Simulation summary

alpha-quartz silica (P3_221, No. 154), hydrogen–arsenic defect pair (H_i–As_Si), charge 0, atom: O with 1 H at 0.97 Å and 1 Si at 1.60 Å, 1.0 Å from the defect; HSE06 ΔSCF on r2SCAN geometries (remark: such values missed their lab check); O 1s XPS chemical shift relative to the defect-free host: -0.64 eV
low-density a-InGaZnO4 model with ρ = 4.75 g·cm⁻³, O atom (neighbours Ga at 1.85 Å (which has 4 O), Zn at 1.96 Å (4 O), In at 2.04 Å (5 O)), quenched sample no. 4, free of defects; LAK ΔSCF on r2SCAN geometries (remark: not checked against measurements; a learned potential made the glass); oxygen 1s core-level binding energy minus its mean value in the film without defects: -0.47 eV